Computed values

a-InGaZnO4 at a low density of 5.53 g/cm³, O atom (neighbours Ga at 1.83 Å (which has 4 O), Zn at 1.98 Å (4 O), In at 2.16 Å (5 O), Zn at 2.49 Å (5 O)), defect-free, quenched sample 6, 1 eV broadening, energy scale calibrated to ZnO's measured peak / r²SCAN with a full core hole (remark: such values missed their lab check; a learned potential made the glass) / O K-edge onset energy (σ = 0.25 Mb): 532.13 eV / centre of gravity of the oxygen K-edge X-ray absorption spectrum over 528–548 eV: 538.40 eV / energy position of peak 1 of 2 in the O K-edge X-ray absorption near-edge structure: 534.2 eV / E_peak (O K-edge XAS, 2nd of 2 peaks): 537.9 eV